DFT results

hcp Co(20-21) surface / r2SCAN / work function: 4.70 eV [experiment: Co (hcp, P63/mmc): work function = 5 eV]
triclinic As2 Mo1 S1(101) surface in P-1 / r²SCAN+rVV10 / work function: 4.79 eV
orthorhombic Co1 La1 Sn2(110) surface in Cmcm / r2SCAN / work function: 3.33 eV
Pd3Pb3Bi4 in P4/m, (113) surface / r2SCAN / work function: 4.11 eV
rhombohedral Ba1 O2 Y1(0001) surface in R-3m / r²SCAN+rVV10 / work function: 2.92 eV
orthorhombic Cs1 Cu1 Hf1 Te3(010) surface in Cmcm / r²SCAN+rVV10 / work function: 1.34 eV
hexagonal B2 Mg1 Ni3(10-11) surface in P6$_{2}$22, no spin / r2SCAN / work function: 4.45 eV
MgZr2N3 in I4/mmm, (110) surface / r2SCAN / work function: 2.24 eV
hexagonal Mo2 N1(10-16) surface in P6$_{3}$/mmc / r2SCAN / work function: 4.25 eV [experiment: Mo2 N1 (phase not stated): work function = 5.33 eV]
cubic ordered Zr$_{0.5}$Ti$_{0.5}$Zn$_{2}$(100) surface in F-43m / r2SCAN / work function: 3.99 eV
rhombohedral Hf3 N4 Na1(0001) surface in R-3m / r2SCAN / work function: 2.50 eV
tetragonal Si2 Sr1 Zn2(102) surface in I4/mmm / r2SCAN / work function: 3.35 eV
orthorhombic Co1 Ga1 Lu1(101) surface in Pnma / r2SCAN / work function: 3.37 eV
trigonal S4 Sb3 Ta2(0001) surface in P-3m1 / r²SCAN+D4 / work function: 6.03 eV
cubic Al1 Ru2 Sc1(311) surface in Fm-3m / r2SCAN / work function: 3.56 eV
trigonal Li1 Mn1 Se2(10-10) surface in P-3m1 / r2SCAN / work function: 5.59 eV